DFT results

Formula, System, Theory, Remark, Result
isolated neutral Zr–Pt atom pair, "most stable electronic state found, plus sign indicates excess positive charge on the Pt side", scalar-relativistic r2SCAN, -, permanent dipole moment (PDM) at R = 0.8 Å -5.09 D; permanent dipole moment (PDM) at R = 0.9 Å -5.07 D; permanent dipole moment (PDM) at R = 1 Å -5.34 D; permanent dipole moment (PDM) at R = 1.1 Å -5.61 D; permanent dipole moment (PDM) at R = 1.2 Å -5.78 D; permanent dipole moment (PDM) at R = 1.3 Å -2.54 D
an isolated pair of neutral Si and Au atoms, "lowest electronic state found, positive if the Au end is positive", scalar-relativistic r2SCAN, -, permanent dipole moment (PDM) at R = 0.6 Å 1.44 D; permanent dipole moment (PDM) at R = 0.7 Å 2.55 D; permanent dipole moment (PDM) at R = 0.8 Å 2.91 D; permanent dipole moment (PDM) at R = 0.9 Å 0.60 D; permanent dipole moment (PDM) at R = 1 Å 0.24 D; permanent dipole moment (PDM) at R = 1.1 Å 0.04 D
isolated neutral As–Mo atom pair, "most stable electronic state found, plus sign indicates excess positive charge on the Mo side", scalar-relativistic r2SCAN, -, permanent dipole moment (PDM) at R = 1.3 Å -1.37 D; permanent dipole moment (PDM) at R = 1.4 Å -0.24 D; permanent dipole moment (PDM) at R = 1.5 Å 0.59 D; permanent dipole moment (PDM) at R = 1.6 Å 1.25 D; permanent dipole moment (PDM) at R = 1.8 Å 2.24 D; permanent dipole moment (PDM) at R = 2 Å 2.91 D
isolated neutral K–Bi atom pair, "most stable electronic state found, plus sign indicates excess positive charge on the Bi side", scalar-relativistic r2SCAN, -, permanent dipole moment (PDM) at R = 0.7 Å -1.78 D; permanent dipole moment (PDM) at R = 0.8 Å -0.76 D; permanent dipole moment (PDM) at R = 0.9 Å -1.91 D; permanent dipole moment (PDM) at R = 1 Å -4.17 D; permanent dipole moment (PDM) at R = 1.1 Å -5.17 D; permanent dipole moment (PDM) at R = 1.2 Å -5.90 D
gaseous RuHF, name: fluorohydridoruthenium, ωB97M-V without VV10//ωB97X-D3(BJ), a ground state's spin is unsure, permanent dipole moment 1.59 D
isolated neutral Ti–Lu atom pair, "most stable electronic state found, plus sign indicates excess positive charge on the Lu side", scalar-relativistic r2SCAN, -, permanent dipole moment (PDM) at R = 0.7 Å 0.21 D; permanent dipole moment (PDM) at R = 0.8 Å -1.15 D; permanent dipole moment (PDM) at R = 0.9 Å -0.58 D; permanent dipole moment (PDM) at R = 1 Å -0.15 D; permanent dipole moment (PDM) at R = 1.1 Å -0.32 D; permanent dipole moment (PDM) at R = 1.2 Å -0.25 D
isolated neutral P–Sb atom pair, "most stable electronic state found, plus sign indicates excess positive charge on the Sb side", scalar-relativistic r2SCAN, -, permanent dipole moment (PDM) at R = 0.25 Å 0.29 D; permanent dipole moment (PDM) at R = 0.3 Å -1.65 D; permanent dipole moment (PDM) at R = 0.35 Å -2.12 D; permanent dipole moment (PDM) at R = 0.45 Å -2.45 D; permanent dipole moment (PDM) at R = 0.5 Å -1.67 D; permanent dipole moment (PDM) at R = 0.6 Å 0.00 D
gaseous IrH(PF3)2, name: hydridobis(trifluorophosphine)iridium, ωB97M-V without VV10//ωB97X-D3(BJ), -, permanent dipole moment 1.64 D